DFT results

When ordered Ta$_{0.5}$Nb$_{0.5}$As (space group Imm2, No. 44) (ε$_{biax}$ = +2.4% in the (100) plane, all other strains zero) is calculated with LAK, the strain energy is 22.57 meV atom⁻¹ and the average in-plane stress (σ$_{xx}$ + σ$_{yy}$)/2 (tensile > 0) is 7.872 GPa.